Within B2GP-PLYP-D3(BJ)//ωB97X-D3(BJ), gaseous TiCl2I (name: dichloroiodotitanium) (remark: not checked against measurements) is found to have an IE_ad of 8.35 eV and an adiabatic electron affinity Eea of 2.18 eV. Within ωB97M-V//ωB97X-D3(BJ), gaseous ScCl2(OMe2) (name: dichloro(dimethyl ether)scandium) (remark: not checked against measurements) is found to have an IE_ad of 6.07 eV. Within B2GP-PLYP-D3(BJ)//ωB97X-D3(BJ), gaseous Al(OAc)3 (name: tris(acetato)aluminium) (remark: not checked against measurements) is found to have an ionization energy (adiabatic, cation rearranged) of 9.67 eV. Within ωB97M-V//ωB97X-D3(BJ), gaseous [ZnBr2]2 (name: zinc dibromide dimer) (remark: not checked against measurements) is found to have an IE_ad of 10.24 eV, a vertical EA of 0.59 eV, an adiabatic electron affinity (anion optimises to a rearranged structure) of 1.96 eV and an anion vertical detachment energy (after anion rearrangement) of 3.50 eV. Within ωB97M-V//ωB97X-D3(BJ), gaseous CH3CHNC(CH3)NCH(CH3)2 (remark: not checked against measurements) is found to have an IE_ad of 8.03 eV. gaseous CHF=CF (name: 1,2-difluorovinyl radical) was studied in CCSD(T)//ωB97X-D3(BJ) (remark: a ground state's spin is unsure), where its IE_ad equals 9.82 eV. gaseous MoO2HCl (name: chlorohydridodioxomolybdenum) was studied in B2GP-PLYP-D3(BJ)//ωB97X-D3(BJ) (remark: not checked against measurements), where its ionization energy (adiabatic, cation rearranged) equals 9.05 eV, its vertical EA equals 1.59 eV, its adiabatic electron affinity Eea equals 2.24 eV and its E(neutral) − E(anion) at the anion's equilibrium geometry equals 2.54 eV. gaseous Ir(CO)(PH3) (name: carbonyl(phosphine)iridium) was studied in CCSD(T)//ωB97X-D3(BJ) (remark: not checked against measurements; includes a large, rough spin-orbit shift), where its IE_ad equals 7.60 eV, its vertical EA equals 0.95 eV and its adiabatic electron affinity Eea equals 1.32 eV.